formula & symmetry & case & method & remark & result \\
\hline
pristine (001) facet of monoclinic-phase WO$_3$ & - & ordered monolayer of the alcohol C12H26O (R-OH → RO* + H*, R = dodecyl, H* on a surface anion), surface density 3.69 molecules per nm², 2 in each cell & rev-vdW-DF2 & this kind of calculation missed its lab check; such changes were mostly too negative; protons moved, so the layer isn't quite the equation's product & work function shift relative to the uncoated surface, from the vacuum potential step in the absence of band bending -1.99 eV \\
isolated neutral Ca–Ru diatomic system & - & lowest-lying state found, measured from the free-atom dissociation limit & scalar-relativistic PBE0 & not checked against measurements & interaction energy at a separation of 2 Å -0.705 eV \\
Mo(110), with half a layer of O in threefold hollows (2×1) & - & surface Mo atom (bonded to O and 10 Mo, and to 2 C of the adsorbate; 1.1 Å below the adsorbate-free surface's top heavy atom) beside intact adsorbed C2H4, coverage 0.89 per nm² & r²SCAN+rVV10 & a bond of the surface opens & Mo-O bond distance 2.10 angstrom; min. Mo-Mo bond distance 2.54 angstrom; largest bonded Mo–Mo distance 3.21 angstrom; closest Mo–C contact distance to the adsorbate 2.20 angstrom; max. Mo-C bond length (substrate-adsorbate) 2.40 angstrom \\
hydroxylated (101) surface of α-cristobalite SiO$_2$, 4.9 OH nm⁻², all single silanols & - & reaction O-AlMe2* + H2O → O-AlMe(OH)* + CH4 (co-reactant's ligand exchange; following O-H* + AlMe3 → O-AlMe2* + CH4; the grafted Al is bonded to one O and one OH of the surface), periodic surface cell, 1.63 nm² & r²SCAN+rVV10 & - & Al–O distance for the bond formed in the reaction, in the product 1.71 angstrom; H–O distance for the bond formed in the reaction, in the product 0.97 angstrom \\
gas-phase dissociative electron attachment e⁻ + BiMe2 → BiMe + CH3⁻ & - & - & r²SCAN-D4//ωB97X-D3(BJ) & not checked against measurements & E$_{th}$ (thermochemical, 0 K) 1.74 eV \\
cobalt metal & P6$_3$/mmc & brittle cleavage along a (0001) sheet of Mg solutes occupying Co lattice sites, Mg coverage 4.78 atoms nm⁻² or 1 per 4 primitive 1×1 cells, no net cell charge, cleavage through a 1.98 Å interlayer gap & GGA-PBEsol & not checked against measurements & relaxed work of separation W$_{sep}$ (both surfaces combined) 3.90 J/m2 \\
gas-phase addition MoO2(acac)2 + SiH4 → MoH(O)(SiH3O)(acac)2 & - & acac: acetylacetonate & transition-state theory with Eckart tunneling on PBE0-D3(BJ)//ωB97X-D3(BJ) & not checked against measurements; may be far slower at low pressure & log10 of the high-pressure-limit rate constant (cm³ molecule⁻¹ s⁻¹) at 100 °C -30.7; log10 of the high-pressure-limit rate constant (cm³ molecule⁻¹ s⁻¹) at 200 °C -27.1; log10 of the high-pressure-limit rate constant (cm³ molecule⁻¹ s⁻¹) at 300 °C -24.8; log10 of the high-pressure-limit rate constant (cm³ molecule⁻¹ s⁻¹) at 400 °C -23.1 \\
benzene adsorbed on fluorinated α-Al2O3(0001), with 15.3 bridging F per nm² & - & coverage 0.73 per nm², intact & r²SCAN+rVV10 & not checked against measurements & adsorbate binding energy E$_b$ (more negative = stronger binding) -0.38 eV \\